Simulation summary

PBEsol predicts that the (010) surface of NbMo in Cmmm (18.2 Å film) has a surface energy γ of 2.74 J/m².
PBEsol predicts that a (010) slab of orthorhombic TiVSi2 in Cmmm, #65 (slab thickness = 4.2 Å) has a surface energy γ of 1.42 J/m².